BeAlAsTe (Pca2_1, #29) was studied in HSE06, where its strongest Raman line above 50 cm⁻¹ in HSE06 equals 158 cm⁻¹, its scattering efficiency of the strongest Raman line above 50 cm⁻¹ in HSE06 equals 556.8 10⁻⁹ per cm and steradian, its scattering efficiency of all the Raman lines above 50 cm⁻¹, longitudinal ones aside, in HSE06 equals 1556.8 10⁻⁹ per cm and steradian, its share of the strongest Raman line in the spectrum's area, in HSE06 equals 36 % and its highest vibration at Γ, without the longitudinal shift, in HSE06 equals 523 cm⁻¹.

Within HSE06, CaSnTeO6 (P312, #149) is found to have a strongest Raman line above 50 cm⁻¹ in HSE06 of 709 cm⁻¹, a scattering efficiency of the strongest Raman line above 50 cm⁻¹ in HSE06 of 153.7 10⁻⁹ per cm and steradian, a scattering efficiency of all the Raman lines above 50 cm⁻¹, longitudinal ones aside, in HSE06 of 269.3 10⁻⁹ per cm and steradian, a share of the strongest Raman line in the spectrum's area, in HSE06 of 57 % and a highest vibration at Γ, without the longitudinal shift, in HSE06 of 709 cm⁻¹.

Ca3Mg3Te2O12 (Ia-3d, #230) was studied in HSE06 (remark: with a line 68% as strong at 506 cm⁻¹), where its strongest Raman line above 50 cm⁻¹ in HSE06 equals 792 cm⁻¹.

Within HSE06+D3, SeS (P3_221, #154) is found to have a strongest Raman line above 50 cm⁻¹ in HSE06 of 372 cm⁻¹, a scattering efficiency of the strongest Raman line above 50 cm⁻¹ in HSE06 of 4910.4 10⁻⁹ per cm and steradian, a scattering efficiency of all the Raman lines above 50 cm⁻¹, longitudinal ones aside, in HSE06 of 8914.5 10⁻⁹ per cm and steradian, a share of the strongest Raman line in the spectrum's area, in HSE06 of 55 % and a highest vibration at Γ, without the longitudinal shift, in HSE06 of 381 cm⁻¹.

LiCuO2 (P2_1/m, #11) was studied in HSE06, where its strongest Raman line above 50 cm⁻¹ in HSE06 equals 655 cm⁻¹, its scattering efficiency of the strongest Raman line above 50 cm⁻¹ in HSE06 equals 1439.8 10⁻⁹ per cm and steradian, its scattering efficiency of all the Raman lines above 50 cm⁻¹, longitudinal ones aside, in HSE06 equals 2388.4 10⁻⁹ per cm and steradian, its share of the strongest Raman line in the spectrum's area, in HSE06 equals 60 % and its highest vibration at Γ, without the longitudinal shift, in HSE06 equals 716 cm⁻¹.